First-principles data

With PET-OMat-S (machine-learned potential), we obtain for Rh2Cu3Ni3Pd4 in I4/mmm, tetragonal an enthalpy of formation of 0.01 eV/atom.